Simulation summary

ωB97X-D3(BJ) run on gaseous Mo(NtBu)2(NMe2), name: bis(tert-butylimido)(dimethylamido)molybdenum finished: shortest Mo–N bond length (central atom to ligand) = 1.735 Å, longest center-to-ligand Mo–N distance = 1.952 Å, smallest N–Mo–N bond angle = 116 degrees, θ_max(N–Mo–N) = 117 degrees
PBE0-D3(BJ) run on gaseous Mo(NEt2)6 (remark: a species has a lower, rearranged form) finished: shortest Mo–N bond distance between the central atom and a ligand = 2.036 Å, maximum Mo-N distance between the central atom and its ligands = 2.051 Å, q(Mo) of the central atom, IAO = 1.50 e, Bader charge of the central Mo atom = 2.43 e
PBE0-D3(BJ) run on gaseous Mo(NEtMe)5 finished: shortest Mo–N bond distance between the central atom and a ligand = 1.946 Å, maximum Mo-N distance between the central atom and its ligands = 2.117 Å, q(Mo) of the central atom, IAO = 1.40 e, Bader charge of the central Mo atom = 2.22 e